Q: What does r²SCAN+rVV10 give for GaInS3 quintuple layer of α-In2Se3 type (S-In-S-Ga-S from the top) (relaxed from a polar start, fourfold metal below and sixfold above) (remark: not checked against measurements)?
A: The shortest Ga-S distance (Ga with 4 neighbors) is 2.19 Å, the longest Ga-S distance (Ga with 4 neighbors) is 2.37 Å, the shortest In-S distance (In with 6 neighbors) is 2.50 Å and the longest In-S distance (In with 6 neighbors) is 2.73 Å.